crystal, symmetry, system, functional, calculated bandgap energy [eV], observed
tetragonal Ti5W3, "P4/mmm, No. 123", -, r2SCAN+SOC, 0.00, -
tetragonal LaAg4, "I4/mmm, No. 139", -, HSE12, 0.00, -
trigonal MgBe5S2Te4, "P3m1, No. 156", uniaxially strained by -3% along [0001], DFT-r2SCAN, 1.31, -
cubic Ti3Ag, "Pm-3n, No. 223", under biaxial strain of -2% in the (001) plane, OFR2, 0.00, -
trigonal La4Sb2S3, "P-3m1, No. 164", -, rVV10, 0.32, -
orthorhombic BaCu2GeSe4, "I222, No. 23", -, DFT-HSE06, 1.25, "BaCu2GeSe4 (trigonal, P31): band gap 1.88 eV (single crystal)"
trigonal In2Ga2S3Se, "P3m1, No. 156", -, HSE06+D3, 1.91, -
tetragonal NOClF4, "I4cm, No. 108", -, DSH, 6.55, -
trigonal W2MoSnC4, "P3m1, No. 156", -, HSE12s+SOC, 0.00, -
monoclinic Sn5Ge4Si3, "Cm, No. 8", -, DFT (LDA), 0.00, -
CdAl2Te2Se2, C2, -, HSE12, 2.70, -
orthorhombic Mg2CdZnTe3Se, "Pmm2, No. 25", -, GW (G0W0 from HSE06), 2.54, -
orthorhombic SbO2At, "Cmcm, No. 63", -, DFT (LDA), 0.00, -
TlPS2TeSe, P1, -, DFT-r2SCAN, 1.03, -
orthorhombic SnPb3C2Ge2, "Pmm2, No. 25", under biaxial strain of +0.8% in the (001) plane, DFT-HSE06, 0.00, -
dehydroxylated pyrophyllite (Al2Si4O11), "P-1, No. 2", uniaxially strained by -0.75% along [010], SG4, 4.43, -
hexagonal HfPdNiAl, "P6_3mc, No. 186", -, DFT-PBEsol, 0.00, -
trigonal Co2Si3, "P-3m1, No. 164", -, HSEsol, 0.00, -
half-Heusler TaRhSn, -, -, DFT-r2SCAN, 1.21, -
Y2NBi, P4/nmm, -2% biaxial strain in the (110) plane, DFT-HSE06, 0.00, -
tetragonal AgBS2, "I-42d, No. 122", under biaxial strain of -3% in the (001) plane, DFT-HSE06, 3.01, -
hexagonal BeCuP, "P6_3mc, No. 186", -, DFT-HSE06, 0.44, -
LaThN2I, P21/m, at 3 GPa, mTASK, 3.54, -
MgHg3S3Te, Pmn21, -, DFT-HSE06, 1.16, -